DFT results

H_i near the SiO2/Si0.75Ge0.25(110) interface, Si0.75Ge0.25 strained to Si, 0.2 Å into the Si0.75Ge0.25 from interface 1, bonded to 1 Si at charge +1, bonded to 1 Si at charge -1; TASK (remark: one site in one model; one charge is only metastable; its rebonding leaves an atom further out short of a bond; the same calculation in HSE06 missed its lab check); transition level above valence band of Si0.75Ge0.25 (+1/0) 0.83 eV